Calculated properties

r²SCAN predicts that a Ga atom (bonded to 4 O; to 5 O without the defect; 3.47 Å from the defect) at interstitial H (charge -1; as a hydroxyl; nearest metals Ga at 2.4 Å, Ga at 2.6 Å, Zn at 2.7 Å, Ga at 2.8 Å and In at 3.0 Å) in amorphous multicomponent oxide with In, Ga and Zn cations in a mole ratio of 1:4:1 (remark: such values missed their lab check; a learned potential made the glass; it may ionize in a larger cell; metals trap two of the electrons, and in HSE06 such forms are almost never as stable as charge +1) has a ⁷¹Ga quadrupole coupling constant (C_Q) of 22.2 MHz and an EFG asymmetry parameter η of 0.82.

LAK on r²SCAN geometries predicts that a Ga atom (bonded to 4 O at 1.87 to 1.99 Å) in amorphous indium-gallium oxide (1:5 In:Ga) (defect-free quenched configuration #3) (remark: such values missed their lab check; a learned potential made the glass) has a ⁷¹Ga quadrupole coupling constant (C_Q) of 30.6 MHz.

HSE06 on r²SCAN geometries predicts that a Ga atom (neighbours O at 1.91, 1.95, 1.97, 1.97, 1.99 and 2.32 Å; nearest metal Ga at 2.80 Å; 2.36 Å from the defect) at interstitial H (charge +1; as a hydroxyl; nearest metals Ga at 2.3 Å, Ga at 2.4 Å, Ga at 2.7 Å, Ga at 2.9 Å and Ga at 3.1 Å) in amorphous gallium-zinc oxide (5:1 Ga:Zn) (remark: such values missed their lab check; a learned potential made the glass) has a ⁷¹Ga quadrupole coupling constant (C_Q) of 11.3 MHz and an EFG asymmetry parameter η of 0.05.

r²SCAN with semicore states predicts that a Ga atom (bonded to 4 O at 1.84 to 1.89 Å) (the higher in coupling of 2 such) in amorphous gallium-zinc oxide (2:1 Ga:Zn) (defect-free quenched configuration #4) (remark: such values missed their lab check; a learned potential made the glass) has a ⁷¹Ga quadrupole coupling constant (C_Q) of 27.1 MHz.

LAK on r²SCAN geometries predicts that a Ga atom (bonded to 4 O at 1.83 to 1.88 Å) in am-Ga2O3 (defect-free quenched configuration #8) (remark: such values missed their lab check; a learned potential made the glass) has a ⁷¹Ga quadrupole coupling constant (C_Q) of -13.3 MHz.

HSE06 on r²SCAN geometries gives a Ga atom (bonded to 5 O; 2.93 Å from the defect) at an O vacancy holding one H (charge -1; as H on metal; the missing O was bonded to 3 Ga; nearest metals Ga at 1.9 Å, Ga at 2.2 Å, Ga at 2.5 Å, Ga at 2.5 Å and Ga at 2.9 Å) in amorphous In-Ga oxide (In:Ga = 1:2) (remark: such values missed their lab check; a learned potential made the glass; metals trap two of the electrons, and in HSE06 such forms are almost never as stable as charge +1; includes a lasting rearrangement of the glass) a ⁷¹Ga quadrupole coupling constant (C_Q) of 12.3 MHz.